First-principles data

| Compound | Space group | System | Theory | Result |
|---|---|---|---|---|
| Cu3Pt4Sn | I4/mmm | - | MACE-MPA-0 (machine-learned potential) | G_Hill 56.55 GPa; VRH Young's modulus 153.2 GPa; C11 243.6 GPa; C12 134.9 GPa; C13 154.5 GPa; C33 205.1 GPa |
| Al2GeS | I-42d | at 4 GPa | DFT (r2SCAN) | G_Hill 38.74 GPa; VRH Young's modulus 101.0 GPa; C11 114.4 GPa; C12 74.09 GPa; C13 67.09 GPa |
| Cu3Ta5 | P4/mmm | - | PET-OMAD-S (machine-learned potential) | average volume per atom 15 Å^3/atom |
| Tl4SiC4 | P63mc | - | DFT (r2SCAN) | electronic density of states near the Fermi level (within about 0.4 eV) 0.182 states/eV per atom; G_Hill 26.68 GPa; VRH Young's modulus 72.05 GPa; C11 144.1 GPa; C12 94.42 GPa; C13 40.43 GPa |